Simulation summary

Crystal & System & Functional & Remark & Result \\
\hline
CH$_{3}$C(CH$_{2}$)CH$_{3}$(ads) → CH$_{3}$C(CH)CH$_{3}$(ads) + H(ads) on the Ru(10$\bar{1}$5) surface & - & RPBE//rev-vdW-DF2 & not checked against measurements & energy of reaction with all species adsorbed separately -0.06 eV \\
bare (110) face of molybdenum & reaction [C2H5O]* + Hf(NMe2)4 → NMe2* + [C2H5O]Hf(NMe2)3 (Hf(NMe2)4 = tetrakis(dimethylamido)hafnium) at a full inhibitor layer of ethanol (bound by EtOH → C2H5O* + ½ H2; 5.9 per nm²), less one molecule per cell,, 1.54 nm² cell & r²SCAN+rVV10 & not checked against measurements; the reference layer relaxed to a lower form; the separated products may be too high & energy of the separated products relative to the separated reactants 0.34 eV \\